{"formula": "Ir(111), with a quarter layer of O in fcc hollows (2×2)", "case": "surface Ir atom (bonded to 9 Ir, and to Cl of the adsorbate; 1.2 Å below the adsorbate-free surface's top heavy atom) beside intact adsorbed SiCl2, coverage 0.98 per nm²", "xc": "RPBE ΔSCF on r2SCAN+rVV10 geometries", "remark": "its lab check passed, but had no case like this; a bond of the surface opens", "Ir 4f7/2 binding energy (referenced to the Fermi level, calibrated to one measured line) [eV]": 60.43, "Ir 4f7/2 binding energy shift relative to the substrate peak [eV]": -0.38}